Formula	Method	Result
rosiaite (PbSb₂O₆)	a calculation of effective masses (r²SCAN on HSE06+D3's structure, without spin-orbit coupling)	direction-averaged hole mass 0.72 m₀; conduction-band density of states effective mass 0.44 m₀; lightest principal electron mass 0.39 m₀; effective electron mass mn* in the direction of largest mass 0.61 m₀; splitting between the lowest and next conduction bands at the conduction band minimum 3.04 eV; m*_DOS,h 1.14 m₀
Cd/Se co-doped GaSb (Cd: 10^19.3 cm⁻³, Se: 10^18.3 cm⁻³, growth temperature: 400 °C, anion share: 0)	VASP (PBEsol with hybrid band edges)	log10 of the hole concentration in cm⁻³ 19.25; acceptor level above the valence band maximum 0.0118 eV; log10 of the compensating charge density in cm⁻³ 16.85; thermodynamic supersaturation 0.154 eV